We ran PBE0-D3(BJ) on gaseous Ir(thd)3 (thd: 2,2,6,6-tetramethyl-3,5-heptanedionato) and found that its Ir-O distance (centre to ligand) is 1.994 Å, its intrinsic atomic orbital charge on the central Ir is 1.28 e and its Bader charge on the central Ir is 1.67 e.
We ran HSE06 (partly with r2SCAN force constants) + T-matrix on substitutional lead in Ge (uncharged) (remark: not checked against measurements) and found that its resonant phonon-scattering frequency is 1.6 THz.